DFT results

| crystal | symmetry | method | remark | magnetization M [μ_B/atom] |
|---|---|---|---|---|
| Sc6Co2Ge | P-62m | DFT (r2SCAN) | the magnetic order is undecided | 0.00 |
| AlSbTeZn | #160 | r2SCAN+rVV10 | - | 0.00 |